DFT results

Formula & Case & Method & Remark & Electron affinity [eV] \\
\hline
MoSSe & isolated sheet & HSE06@PBE & doubtful & 4.12 \\
GST-124 & isolated sheet & rev-vdW-DF2 & doubtful & 4.09 \\
Sb$_2$SnTe$_4$ & isolated sheet & GGA-PBE & - & 4.31 \\
AgBiCl4 & sheet, +2% uniaxial strain along a shortest lattice vector & GGA-PBE & - & 4.96 \\